Calculated properties

* strontium manganite (SrMnO3) in R-3c, No. 167: PBEsol (remark: not the ground state) ΔH_f -2.3 eV/atom
* Ga5InB2P8 in R3m, No. 160: r²SCAN ΔH_f -0.3 eV/atom
* Mn3CrRe2 in R-3m, No. 166: LDA (remark: doubtful: it includes the strain energy of another functional's geometry) ΔH_f -0.1 eV/atom
* AlYCO in R-3m, No. 166: HSE06 (remark: doubtful: it includes the strain energy of another functional's geometry) ΔH_f -1.8 eV/atom
* Cd6Pb2Se7S in Cm, No. 8: MACE-MPA-0 (machine-learned potential) ΔH_f -0.5 eV/atom
* Ni2ZrSiGe in I4mm, No. 107: PBEsol ΔH_f -0.8 eV/atom
* Pt2Sn2TiSe10 in C2/m, No. 12: rev-vdW-DF2 ΔH_f -0.5 eV/atom
* NiFe2Mn in P4/mmm, No. 123: r²SCAN (remark: doubtful) ΔH_f 0.0 eV/atom
* CdCu2GeTe4 in Ama2, No. 40: PBEsol ΔH_f -0.1 eV/atom
* PdMo5 in Cmmm, No. 65: PBEsol ΔH_f 0.1 eV/atom
* AlGaFe in I4mm, No. 107: OFR2 ΔH_f -0.2 eV/atom
* ordered Sr0.2Ca0.8O in C2/m, No. 12: r²SCAN (remark: doubtful: it includes the strain energy of another functional's geometry) ΔH_f -3.1 eV/atom